otherwise Cl-terminated Si(001)-(2×1), reaction GeH3CH3(g) → GeH2CH3* + H* (dissociative adsorption) at the two atoms of one dimer (bare Si and bare Si), 2.36 nm² slab cell
functional: r2SCAN+rVV10
product-state bond length of the newly formed Ge–Si bond: 2.40 Å
product-state bond length of the newly formed H–Si bond: 1.49 Å

clean Si(001)-2x1, one subsurface As just under the site, reaction GeH4(g) → GeH3* + H* (dissociative adsorption) at the two atoms of one dimer (bare Si and bare Si), 2.36 nm² slab cell
functional: r2SCAN+rVV10
product-state bond length of the newly formed Ge–Si bond: 2.37 Å
product-state bond length of the newly formed H–Si bond: 1.49 Å